Calculated properties

CrNiGe in P63/mmc
functional: PET-OMat-S (machine-learned potential)
remark: not the ground state
shear modulus (Hill average): 69.12 GPa
Young's modulus (Hill average): 172.5 GPa
elastic constant C11: 306.9 GPa
elastic constant C12: 155.2 GPa
elastic constant C13: 47.96 GPa
elastic constant C33: 106.0 GPa